When CsAcSe2 (space group P63/mmc) is calculated with HSE, the theoretical band gap is 3.29 eV. When cubic Bi12O20Sn (space group I23, cubic) (-3.6% uniaxial deformation along [111]) is calculated with vdW-DF3-opt1, the theoretical smallest direct gap is 2.731 eV. We ran HSE on Ga4AsSb3 (space group Pmm2) and found that its theoretical smallest direct gap is 0.607 eV. When GaAs0.25Sb0.75 (alloy, F-43m) is measured, the band gap is 0.68 eV (polycrystal, 300 K, optical). When orthorhombic CGe3Si2Sn2 (space group Amm2, orthorhombic) (external pressure of 4 GPa) is calculated with GGA-PBEsol, the lowest optical phonon at the zone centre (negative if imaginary) is 31.04 cm⁻¹. When monoclinic Al2Bi2In3 (space group C2/m, monoclinic) is calculated with GGA-PBEsol (remark: without LO-TO splitting), the highest zone-center phonon is 327 cm⁻¹. When L12 AuCu3 (space group Pm-3m) is calculated with HSE, the density of states within about 0.2 eV of the Fermi level is 0.175 states/eV per atom and the mean Fermi velocity is 11.89 10⁵ m/s. When hexagonal AuCuGa2O4 (space group P-6m2, hexagonal) is calculated with r²SCAN, the theoretical smallest direct gap is 1.816 eV. We ran vdW-DF2 on orthorhombic At3BrN4Zr4 (space group Fmm2, orthorhombic) and found that its theoretical band gap is 0.95 eV. When orthorhombic AuCuInPd (space group F222, orthorhombic) is calculated with PET-MAD-S 1.6 (machine-learned potential), the highest zone-centre vibration of the computed cell is 185.4 cm⁻¹. We ran AM05 on trigonal Ge2Sn (space group P-3m1, trigonal) and found that its volume is 27.0 Å³ per atom. We ran MACE-MPA-0 (machine-learned potential) on orthorhombic Pb2SSeSnTe (space group Imm2, orthorhombic) and found that its formation energy is -0.45 eV per atom. When rhombohedral AlMg3O6Sc (space group R3m, rhombohedral) is calculated with evGW0@PBEsol, the theoretical band gap is 5.78 eV. When rhombohedral CaLi2Na2P2 (space group R-3m, rhombohedral) is calculated with DD-RSH-CAM+SOC, the theoretical band gap is 2.14 eV. We ran SevenNet-l3i5 (machine-learned potential) on orthorhombic Al8CdMgSr2 (space group Immm, orthorhombic) and found that its bulk modulus is 49 GPa. When orthorhombic CN2Nb2V (space group Amm2, orthorhombic) is calculated with GGA-PBEsol, the theoretical band gap is 0.00 eV. When Ga3Al5P8 (space group P3m1) is calculated with r²SCAN, the density is 3.002 g/cm³, the mean distance to the nearest neighbour is 2.366 Å, the lattice constant a is 3.858 Å, the lattice constant c is 25.40 Å and the mean distance from the P site to its 4 nearest neighbours is 2.369 Å.